Sn₃S₂Se (P4/mmm) was studied in HSE, where its calculated band gap equals 0.0 eV.
Al2GaN2As (P3m1) was studied in HSE, where its lowest optical phonon at the zone centre (negative if imaginary) equals 80.72 cm⁻¹.
Within HSE, Ti₅Pt₃ (P4̄m2) (remark: doubtful: it includes the strain energy of another functional's geometry) is found to have a formation energy of -0.9 eV per atom.
Within GGA-PBEsol, Ti₂Pb (Cmcm) is found to have an elastic Debye temperature of 287.8 K.